First-principles data

With rev-vdW-DF2, we obtain for SiF₂(CH₃)₂* dissociation into SiF₂CH₃* and CH₃* on Mo(110) (remark: DFT didn't follow the whole path) a stretched Si-C bond length in the TS geometry (bond breaking) of 1.97 Å, a magnitude of the TS imaginary frequency with the slab atoms held fixed of 66 cm⁻¹, a Q_ads^TS (Bader, net) of -0.63 e and a ZPE correction to the forward barrier of -0.07 eV.
With rev-vdW-DF2, we obtain for the reaction Si(CH3)3(N(CH3)2)* → Si(CH3)2(N(CH3)2)* + CH3* on W(110) a stretched Si-C bond length in the TS geometry (bond breaking) of 2.00 Å, a magnitude of the TS imaginary frequency with the slab atoms held fixed of 112 cm⁻¹, a Q_ads^TS (Bader, net) of -0.39 e and a ZPE correction to the forward barrier of -0.05 eV.